DFT results

- Sc3Te2Se (C2/m): r2SCAN+rVV10 bulk modulus K 74 GPa
- LiCu$_{5}$B$_{12}$O$_{24}$ (I$\bar{4}$): r²SCAN formation energy per atom -2.1 eV per atom
- NaV$_{11}$Ga$_{8}$C$_{4}$ (C2), no spin: r²SCAN calculated energy band gap 0.0 eV
- ZnInAsTe (Pmn21): r²SCAN clamped-ion permittivity ε$_{∞}$ computed with the r2SCAN functional 9.91
- Li$_{2}$ZrN$_{2}$ (lithium zirconium nitride) (P$\bar{3}$m1): DFT-LDA magnetic moment per atom 0.0 Bohr magnetons per atom
- Y$_{7}$ZnZr$_{8}$N$_{16}$ (P$\bar{1}$): r²SCAN atomic volume 13 A^3/atom
- Zn2GeSiN4 (P21), (100) surface: r²SCAN surface energy per unit area 2.0 J/m2
- Heusler MgNi$_{2}$In (Fm$\bar{3}$m): r²SCAN G 45 GPa, Young's modulus 119 GPa